We ran scalar-relativistic PBE0 on an isolated pair of neutral Xe and Ta atoms (lowest electronic state found, relative to the separate atoms) (remark: not checked against measurements; lacks spin-orbit coupling, which matters here) and found that its pair potential V(r) at r = 3.25 Å is 0.076 eV and its pair potential V(r) at r = 3.5 Å is 0.028 eV. When the Si(In)–F(O) center in bixbyite indium sesquioxide (space group Ia-3) (+2 charge state, on the indium site with 6 oxygen neighbors between 2.13 and 2.23 Å) is calculated with DFT (r2SCAN) (remark: such values missed their lab check, which had only other elements), the initial-state ΔBE(In 3d) vs. defect-free crystal (single atom at r = 2.5 Å from defect center) is 0.86 eV, the initial-state In 3d ΔBE referenced to the defect-free host (1 atom, distance to defect center 2.6 Å, algebraic minimum over 2 nonequivalent sites at that distance) is 0.98 eV, the initial-state In 3d core-level shift (CLS, binding-energy scale) from pristine bulk for one atom in the shell 2.6 Å from the defect center, higher in value of the shell's 2 site classes is 1.09 eV, the initial-state ΔBE(In 3d) vs. defect-free crystal (single atom at r = 3.9 Å from defect center) is 0.91 eV and the initial-state ΔBE(In 3d) vs. defect-free crystal (single atom at r = 4.3 Å from defect center) is 0.92 eV. We ran r²SCAN with HSE06 band edges + a polaron self-interaction correction on B on Hf's site in HfO2 (space group Pca21) (in the growth that favours it most, with chemical potentials relative to the elements of -4.83 eV for B and -9.15 eV for Hf) (remark: not checked against measurements) and found that its defect formation energy at the valence band maximum (q = 0) is 3.13 eV. We ran HSE06 ΔSCF on an N atom (bonded to 1 H at 1.01 Å and 2 Si at 1.73 to 1.75 Å; bonded to the added H; 0.7 Å into the 4H-SiC from the interface) at a Si vacancy with added 4 H (charge 0; 1.9 Å into the 4H-SiC from the interface) in a stack of model of the nitrided SiO2–4H-SiC(11-20) interface (remark: atoms' shifts narrowly missed their lab check; one small model of the interface) and found that its BE(N 1s) from the valence-band edge EV of 4H-SiC after calibration against a single measured line is 396.56 eV. We ran rev-vdW-DF2 on CH3C(CH)OH* dissociation to CH3C(C)OH* + H* at the (111) surface of rhodium (remark: this method missed its lab check) and found that its activation barrier relative to the adsorbed reactant is 0.14 eV. When the reaction Si (adatom) + Al (top layer) → Si (top layer) + Al (adatom) (incorporation of an adatom) on clean AlN(10-10) (1.23 nm² cell) is calculated with HSE06-D3(BJ)//r²SCAN+rVV10 (remark: not checked against measurements), the incorporation energy (negative if favorable) is 0.12 eV. When CH3CH(CH3)NH(ads) → CH3CH(CH3)N(ads) + H(ads) on Al-terminated θ-phase CuAl2(001) is calculated with rev-vdW-DF2 (remark: not checked against measurements), the reaction energy with each species adsorbed separately is -0.17 eV. When MoO2Cl2 adsorbed on a full inhibitor layer of trimethoxy(propyl)silane (bound by Si(nPr)(OMe)3 → SiC6H15O3* + ½ H2; 1.8 per nm²), less one molecule per cell, on bare Pt(111) surface (A = 1.67 nm² per cell) is calculated with r²SCAN+rVV10, the minimum interatomic distance between Cl of the adsorbed molecule and Pt of the substrate surface is 2.36 angstrom, the minimum interatomic distance between Mo of the adsorbed molecule and Pt of the substrate surface is 2.47 angstrom, the precursor Mo height above the top non-hydrogen atom of the undisturbed layer is -3.1 angstrom and the Q_Bader(adsorbate) is -0.42 e.